crystal & system & theory & remark & on-site IFC of Na (softest axis) [eV/Å²] & Na self-force constant in the principal direction of intermediate stiffness [eV/Å²] & largest eigenvalue of the on-site force-constant matrix of Na [eV/Å²] \\
\hline
4H-carborundum & Na substitutional on C (NaC), 4H phase, off-center Na_C(h) in the +3 charge state, akin to a vacancy-interstitial complex & PBEsol & from a small supercell, whose images affect the defect strongly; rough, as a distortion around the defect is nearly unstable & 3.8 & 10.3 & 13.8 \\